DFT results

formula; space group; system; theory; ΔE_ads of undissociated H₂O at the r²SCAN level [eV]
(100)-oriented V₂Sb surface; I4/mmm, #139; -; r²SCAN; -1.27
(201)-oriented Y₂Cu₂Pb surface; P4/mbm, #127; -; r²SCAN; -0.95
HfPd2; I4/mmm; (110) surface; r²SCAN; -1.04
SnGe; F-43m; (110) surface; r²SCAN; -0.70
(112)-oriented La₂Ni₄ZnSi₃ surface; P4̄m2, #115; -; r²SCAN; -0.82
(111)-oriented MgCu₂ Laves phase surface; -; -; r²SCAN; -0.77
ZrTaC2; R-3m; (10-14) surface; r²SCAN; -0.73
(111)-oriented NaCl-type indium monoselenide surface; -; -; r²SCAN; -0.40
ZrNi3Si2; C2/m; (11-3) surface; r²SCAN; -1.08
(001)-oriented CuGa₂Te₄ surface; I4̄2m, #121; -; r²SCAN; -0.37
(111)-oriented face-centered cubic palladium surface; -; -; r²SCAN; -0.37
(311̄)-oriented Sc₂Zr₂N₃ surface; C2/m, #12; -; r²SCAN; -0.75